Calculated properties

otherwise H-covered Si(001)-2×1, reaction SiHCl3(g) → SiCl3* + H* (dissociative adsorption) at neighbouring atoms of two dimers in one row (bare Si and bare Si), 2.36 nm² cell
functional: transition-state theory on HSE06-D3(BJ)//r2SCAN+rVV10
remark: r2SCAN+rVV10 missed its lab check on barriers
log10(rate/s⁻¹) per free site from the gas at 1 Torr, 600 °C: 4.2
log10(rate/s⁻¹) per free site from the gas at 1 Torr, 800 °C: 3.9
log10(rate/s⁻¹) per free site from the gas at 1 Torr, 1000 °C: 3.7
common logarithm of the rate constant in s⁻¹ for the adsorbed reactant to cross the barrier at 400 °C: 12.0
common logarithm of the rate constant in s⁻¹ for the adsorbed reactant to cross the barrier at 600 °C: 12.1
common logarithm of the rate constant in s⁻¹ for the adsorbed reactant to cross the barrier at 800 °C: 12.2

amorphous SiO₂ with a surface OH density of 4.1 nm⁻², etch step (*O)2SiF2 + H(g) → (*O)SiF2• + *OH (H• breaking the Si-O back bond, from the O side; once the site has reacted with 1 HF), at a site with one Si that starts bonded to F at 1.57, F at 1.58, O at 1.60 and O at 1.61 Å, whose 1.61 Å bond breaks, 1.45 nm² cell
functional: transition-state theory on HSE06-D3(BJ)//r2SCAN+rVV10 with a ωB97M-V cluster correction
remark: r2SCAN+rVV10 missed its lab check on barriers; a lower path may exist; one patch of a glass that a learned potential made; one site of one small amorphous model; semilocal DFT tends to lower or remove radicals' barriers; the surface is metastable, as it has a lower form
log10(r/s⁻¹) for barrier crossing per vacant site from the gas at 1 Torr and 25 °C: -24.0
log10(r/s⁻¹) for barrier crossing per vacant site from the gas at 1 Torr and 250 °C: -11.5
log10(r/s⁻¹) for barrier crossing per vacant site from the gas at 1 Torr and 600 °C: -4.9

clean Si(001)-2×1, with its top three layers of Ge, reaction SiH2Cl2(g) → SiHCl2* + H* (dissociative adsorption) at the two atoms of one dimer (bare Ge and bare Ge), 2.36 nm² cell
functional: transition-state theory on r2SCAN+rVV10
remark: this method missed its lab check on barriers
log10(rate/s⁻¹) per free site from the gas at 1 Torr, 400 °C: -0.3
log10(rate/s⁻¹) per free site from the gas at 1 Torr, 600 °C: 0.1
log10(rate/s⁻¹) per free site from the gas at 1 Torr, 800 °C: 0.4
log10(rate/s⁻¹) per free site from the gas at 1 Torr, 1000 °C: 0.6
common logarithm of the rate constant in s⁻¹ for the adsorbed reactant to cross the barrier at 400 °C: 7.9
common logarithm of the rate constant in s⁻¹ for the adsorbed reactant to cross the barrier at 600 °C: 8.8

β-Si3N4(0001) with 6.0 NH2 and 6.0 NH per nm², reaction N-H* + SiH2Cl2 → N-SiHCl2* + H2 (first ligand exchange), 1.50 nm² cell
functional: transition-state theory on HSE06-D3(BJ)//r2SCAN+rVV10 with a CCSD(T) cluster correction
remark: r2SCAN+rVV10 missed its lab check on barriers; other bonds change too
log10(r/s⁻¹) per free site from the gas at 1 Torr and 100 °C: -9.8
log10(r/s⁻¹) per free site from the gas at 1 Torr and 200 °C: -7.7
log10(r/s⁻¹) per free site from the gas at 1 Torr and 300 °C: -6.2
log10(r/s⁻¹) per free site from the gas at 1 Torr and 400 °C: -5.2
lg(k/s⁻¹) for passage over the barrier from the adsorbed state at 100 °C: -5.6
lg(k/s⁻¹) for passage over the barrier from the adsorbed state at 200 °C: -2.0

otherwise H-terminated Ge(001)-(2×1), reaction SiH4(g) → SiH3* + H* (dissociative adsorption) at the two atoms of one dimer (bare Ge and bare Ge), 2.56 nm² cell
functional: transition-state theory on HSE06-D3(BJ)//r2SCAN+rVV10
remark: r2SCAN+rVV10 missed its lab check on barriers
log10(rate/s⁻¹) per free site from the gas at 1 Torr, 300 °C: 1.3
log10(rate/s⁻¹) per free site from the gas at 1 Torr, 400 °C: 1.6
log10(rate/s⁻¹) per free site from the gas at 1 Torr, 500 °C: 1.9
common logarithm of the rate constant in s⁻¹ for the adsorbed reactant to cross the barrier at 300 °C: 7.0
common logarithm of the rate constant in s⁻¹ for the adsorbed reactant to cross the barrier at 400 °C: 7.8
common logarithm of the rate constant in s⁻¹ for the adsorbed reactant to cross the barrier at 500 °C: 8.4